Calculated properties

crystal; system; method; remark; result
pristine copper (111) substrate; "C atom (bonded to 3 H and C; one of 3 alike) of intact adsorbed AsH2(tBu), θ = 1.14 nm⁻²"; r2SCAN on r2SCAN+rVV10 geometries; the hole is probably overscreened in this small cell; "C Bader charge (core-hole state, incl. hole charge) -1.13 e; gain in QTAIM electron population of the adsorbate due to the core hole (exaggerates the charge transfer) 0.44"
gas-phase ion-pair formation e⁻ + SiF3(OtBu) → SiF3⁻ + OtBu⁺ (rearranged) + e⁻; -; CCSD(T)//ωB97X-D3(BJ); not checked against measurements; E_th (thermochemical, 0 K) 9.15 eV